DFT results

Crystal, System, Functional, Remark, Result
W(110)/m-HfO₂(010)/W(110) stack with 5.6 extra O atoms per nm², W atom (bonded to 1 O at 2.12 Å and 8 W at 2.57 to 3.19 Å; in the electrode's outer plane) in a stack, LAK ΔSCF on r2SCAN geometries, atoms' shifts narrowly missed their lab check; one small model of the interface, "W 4f7/2 binding energy relative to the Fermi level, calibrated to one measured line 30.91 eV; W 4f chemical shift from the mean binding energy in the electrode interior -0.25 eV"
Pt(CH₃)₂···SiH₂Cl₂ precursor complex on the gas-phase oxidative-addition pathway to PtH(SiHCl₂)(CH₃)₂, singlet, ωB97X-D3(BJ), -, d(Si–H) for the bond broken by the reaction 1.48 Å; silicon-hydrogen bond order from Mayer analysis for the bond that the reaction breaks 0.93; distance between the Pt and Si atoms that become bonded in the reaction 2.41 Å; Mayer bond order of the Pt–Si bond formed in the reaction 0.58; distance between the Pt and H atoms that become bonded in the reaction 2.96 Å; Mayer bond order of the Pt–H bond formed in the reaction 0.00